Simulation summary

α-cristobalite SiO2(101) with 4.9 single silanols per nm², band of the O-H stretch of weakly hydrogen-bonded OH bonded to Si (one mode per cell) at the reacting site after the step O-H* + Hf(MeCp)2Me(OMe) → O-Hf(MeCp)Me(OMe)* + MeCpH, 1.6 nm² cell; r2SCAN+rVV10 (remark: the product may have lower forms); average length of the stretching bonds 0.966 angstrom; Cartesian IFC between the bonded atoms in the bond direction 48.3 eV/Å²; H-bond length d(H···O) 2.40 angstrom